Simulation summary

bcc-Mo(100) + 1 H adatom/cell, 159 Å² surface cell
functional: r2SCAN meta-GGA
remark: the bare face reconstructs in this cell
mean length of the Mo–H bonds joining the added atoms to the substrate: 1.92 angstrom